calcio-olivine (Ca2SiO4) was studied in diffusion Monte Carlo on cohesion (with LDA's fixed nodes), where its DMC cohesive energy equals 6.15 eV atom⁻¹.
Within r2SCAN meta-GGA, PtTe5 [No. 164] is found to have an enthalpy of formation of -0.15 eV atom⁻¹.
RhMoP [No. 62] (compare: mixture) was studied in LDA against the same mixture relaxed again, where its LDA energy relative to the mixture of competing phases equals -22 meV/atom.
AlGd3O6 [No. 36] was studied in HSE06 hybrid DFT, where its calculated band gap equals 5.82 eV.